{"formula": "the aqueous cleavage of the Si-Ge bond of SiH(GeH3)(SiH3)-GeH3 (a cluster model of SiGe) by water", "case": "3 further explicit waters, in pure water, associative path", "xc": "ωB97M-V/SMD//B3LYP-D4", "remark": "this method missed its lab check; no saddle was found, so a constrained structure stands in for it", "TS2 electronic energy (Si-Ge bond breaks, vs. free reactants) [kJ mol⁻¹]": 84.4}
{"formula": "the aqueous cleavage of the Mo-O bond of MoO2(OH)-OMoO2OH (a cluster model of MoO3) by HBr", "case": "3 further explicit waters, etchant at 1 mol/L, its parts already together, a path on which the metal first binds the new group", "xc": "ωB97M-V/SMD//B3LYP-D4", "remark": "this method missed its lab check; the vibrations don't confirm a saddle; includes the metal's uptake of water; the metal may hold too few waters; forms with a further bridge, which can be much lower, were left out", "TS2 electronic energy (Mo-O bond breaks, vs. free reactants) [kJ mol⁻¹]": -20.3}